## BeGeAsP(1 0 0) surface (Cc, No. 9)
r2SCAN results
remark: may be polar
surface energy: 1.2 J/m²

## LaHg2 (P6/mmm)
r2SCAN results
formation energy: -0.6 eV per atom

## CaCuGe2O6 (C2/c)
r2SCAN+U results
formation energy: -2.0 eV per atom

## zircon-type lanthanum orthovanadate
r2SCAN results
calculated least direct gap: 3.47 eV